Calculated properties

DFT-PBEsol run on Si2GeN4 (space group P21/m) finished: excess enthalpy over a mechanical mixture of P63/m Si3N4 and P63/m Ge3N4 = 6.820 meV/atom